| Formula | Case | Functional | Remark | Result |
|---|---|---|---|---|
| substitutional chlorine impurity (Cl_O) in an amorphous oxide of In and Zn in the atomic ratio 1:1 | Fermi level at the conduction band minimum, against ½Cl2 and ½O2 | r2SCAN | a learned potential made the glass; not checked against measurements; some sites trap no further electrons | formation energy standard deviation among defect sites, charge +1 0.31 eV |
| fluorine-on-oxygen substitutional defect in InGaZnO$_4$ (amorphous, low density, 5.24 g/cm³) | Fermi level at the conduction band minimum, against ½F2 and ½O2 | HSE06 | a learned potential made the glass; not checked against measurements | formation energy standard deviation among defect sites, charge +1 0.28 eV |
| substitutional fluorine impurity (F_O) in an amorphous oxide of In and Ga in the atomic ratio 1:1 | Fermi level at the conduction band minimum, against ½F2 and ½O2 | HISS | a learned potential made the glass; not checked against measurements; some sites trap no further electrons; some of its traps are shallow in r2SCAN, and may ionise in a larger cell | formation energy standard deviation among defect sites, charge -1 0.65 eV |
| F occupying the oxygen site in amorphous 2:1:1 In-Ga-Zn oxide | Fermi level at the conduction band minimum, against ½F2 and ½O2 | DD-PBE0 | a learned potential made the glass; not checked against measurements; some sites trap no further electrons | formation energy standard deviation among defect sites, charge +1 0.40 eV |
| substitutional fluorine impurity (F_O) in an amorphous oxide of In and Ga in the atomic ratio 1:5 | Fermi level at the conduction band minimum, against ½F2 and ½O2 | HSE06 | a learned potential made the glass; not checked against measurements; some of its traps are shallow in r2SCAN, and may ionise in a larger cell | formation energy standard deviation among defect sites, charge -1 0.38 eV |
| H_O (one H on an O site) in amorphous In-Ga-Zn oxide with In:Ga:Zn = 3:1:2 | Fermi level at the conduction band minimum, against ½O2 and ½H2 | HSE06 | a learned potential made the glass; not checked against measurements | formation energy standard deviation among defect sites, charge +1 0.26 eV |
| O-vacancy defect in a-In-Ga-Zn-O of metal composition In:Ga:Zn = 2:1:2 (atomic) | Fermi level at the conduction band minimum, against ½O2 | HSE06 (relaxed in HSE06) | a learned potential made the glass; not checked against measurements; some of its traps are shallow in r2SCAN, and may ionise in a larger cell | formation energy standard deviation among defect sites, charge 0 0.36 eV |
| fluorine interstitial defect in amorphous In-Ga-Zn oxide of metal composition In:Ga:Zn = 5:1:6 | Fermi level at the conduction band minimum, against ½F2 | r2SCAN | a learned potential made the glass; not checked against measurements | formation energy standard deviation among defect sites, charge -1 0.26 eV |
| interstitial H in amorphous In-Zn oxide (In:Zn = 1:5) | Fermi level at the conduction band minimum, against ½H2 | HISS | a learned potential made the glass; not checked against measurements; some of its traps are shallow in r2SCAN, and may ionise in a larger cell | formation energy standard deviation among defect sites, charge -1 0.40 eV |
| substitutional nitrogen impurity (N_O) in an amorphous oxide of In and Ga in the atomic ratio 3:1 | Fermi level at the conduction band minimum, against ½N2 and ½O2 | DD-PBE0 | a learned potential made the glass; not checked against measurements, and a related check on crystals missed; a single hole may be bound too weakly | formation energy standard deviation among defect sites, charge 0 0.18 eV |
| Cl occupying the oxygen site in amorphous 3:2:1 In-Ga-Zn oxide | Fermi level at the conduction band minimum, against ½Cl2 and ½O2 | HSE06 (relaxed in HSE06) | a learned potential made the glass; not checked against measurements | formation energy standard deviation among defect sites, charge +1 0.63 eV |
| substitutional nitrogen impurity (N_O) in an amorphous oxide of In and Zn in the atomic ratio 1:3 | Fermi level at the conduction band minimum, against ½N2 and ½O2 | HSE06 | a learned potential made the glass; not checked against measurements, and a related check on crystals missed | formation energy standard deviation among defect sites, charge +1 0.53 eV; formation energy standard deviation among defect sites, charge -1 0.24 eV |
| substitutional fluorine impurity (F_O) in an amorphous oxide of Ga and Zn in the atomic ratio 1:5 | Fermi level at the conduction band minimum, against ½F2 and ½O2 | HSE06 (relaxed in HSE06) | a learned potential made the glass; not checked against measurements; some of its traps are shallow in r2SCAN, and may ionise in a larger cell | formation energy standard deviation among defect sites, charge -1 0.39 eV |
| an O vacancy holding one H in amorphous In-Sn-Zn oxide (In:Sn:Zn = 3:1:2) | Fermi level at the conduction band minimum, against ½O2 and ½H2 | DD-PBE0 | a learned potential made the glass; not checked against measurements | formation energy standard deviation among defect sites, charge +1 0.32 eV |
| interstitial H in amorphous In-Ga-Zn oxide (In:Ga:Zn = 1:1:4) | Fermi level at the conduction band minimum, against ½H2 | r2SCAN | a learned potential made the glass; not checked against measurements; some of its traps are shallow in r2SCAN, and may ionise in a larger cell | formation energy standard deviation among defect sites, charge -1 0.39 eV |
| V_O in amorphous In-Zn-O (In:Zn = 1:2 at. ratio) | Fermi level at the conduction band minimum, against ½O2 | HSE06 | a learned potential made the glass; not checked against measurements | formation energy standard deviation among defect sites, charge +2 0.67 eV |
| O-vacancy defect in a-In-Ga-Zn-O of metal composition In:Ga:Zn = 1:2:1 (atomic) | Fermi level at the conduction band minimum, against ½O2 | DD-PBE0 | a learned potential made the glass; not checked against measurements | formation energy standard deviation among defect sites, charge +2 0.77 eV; formation energy standard deviation among defect sites, charge 0 0.30 eV |
| H_O (one H on an O site) in amorphous In-Ga-Zn oxide with In:Ga:Zn = 1:3:2 | Fermi level at the conduction band minimum, against ½O2 and ½H2 | HSE06 | a learned potential made the glass; not checked against measurements; some of its traps are shallow in r2SCAN, and may ionise in a larger cell | formation energy standard deviation among defect sites, charge -1 0.49 eV |
| F on O's site in amorphous In-Zn oxide (In:Zn = 5:1) | Fermi level at the conduction band minimum, against ½F2 and ½O2 | HISS | a learned potential made the glass; not checked against measurements; some sites trap no further electrons; some of its traps are shallow in r2SCAN, and may ionise in a larger cell | formation energy standard deviation among defect sites, charge -1 0.58 eV |
| hydrogen interstitial defect in amorphous In-Ga-Zn oxide of metal composition In:Ga:Zn = 1:4:1 | Fermi level at the conduction band minimum, against ½H2 | HSE06 | a learned potential made the glass; not checked against measurements | formation energy standard deviation among defect sites, charge +1 0.27 eV; standard deviation of E$_{form}$ across sites for q = -1 (only the hydride included at q = -1) 0.41 eV |